Simulation summary

We ran r2SCAN meta-GGA on Al3Ga2Sr2Ba in P63/mmc, no. 194 and found that its shear elastic modulus is 31.8 GPa, its modulus of elasticity is 76.9 GPa, its Poisson's ratio ν is 0.21, its theoretical density is 4.23 g/cm3, its B is 44.0 GPa and its universal elastic anisotropy index is 0.01.
When Ga2Y4S in C2/m, no. 12 is calculated with r2SCAN meta-GGA, the shear elastic modulus is 42.6 GPa, the modulus of elasticity is 106 GPa, the Poisson's ratio ν is 0.24, the theoretical density is 5.07 g/cm3, the B is 67.1 GPa and the universal elastic anisotropy index is 1.0.
We ran r2SCAN meta-GGA on GaPdNd in Pnma, no. 62 and found that its shear elastic modulus is 22.5 GPa, its modulus of elasticity is 62.5 GPa, its Poisson's ratio ν is 0.39, its theoretical density is 8.50 g/cm3, its B is 91.6 GPa and its universal elastic anisotropy index is 0.85.
We ran r2SCAN meta-GGA on Ir4FeLa2P3 in P-4m2, no. 115 and found that its shear elastic modulus is 91.4 GPa, its modulus of elasticity is 236 GPa, its Poisson's ratio ν is 0.29, its theoretical density is 11.7 g/cm3, its B is 186 GPa and its universal elastic anisotropy index is 0.07.
When sodium aluminium diphosphate in P21/c, no. 14 is calculated with r2SCAN meta-GGA, the shear elastic modulus is 64.1 GPa, the modulus of elasticity is 158 GPa, the Poisson's ratio ν is 0.23, the theoretical density is 3.10 g/cm3, the B is 96.0 GPa and the universal elastic anisotropy index is 0.36. As measured, NaAlP2O7 (phase not stated) has a density of 3.103 g/cm³ (monoclinic, X-ray density).
When Y3VO8H3 in P21/m, no. 11 is calculated with r²SCAN+U, the shear elastic modulus is 58.1 GPa, the modulus of elasticity is 151 GPa, the Poisson's ratio ν is 0.30, the theoretical density is 4.59 g/cm3, the B is 123 GPa and the universal elastic anisotropy index is 0.46.
We ran r2SCAN meta-GGA on MoW5V6 in Immm, no. 71 and found that its shear elastic modulus is 61.7 GPa, its modulus of elasticity is 171 GPa, its Poisson's ratio ν is 0.39, its theoretical density is 12.7 g/cm3, its B is 254 GPa and its universal elastic anisotropy index is 0.90.
We ran r2SCAN meta-GGA on CrHf2B2 in P4/mbm, no. 127 and found that its shear elastic modulus is 151 GPa, its modulus of elasticity is 359 GPa, its Poisson's ratio ν is 0.19, its theoretical density is 11.2 g/cm3, its B is 191 GPa and its universal elastic anisotropy index is 0.22.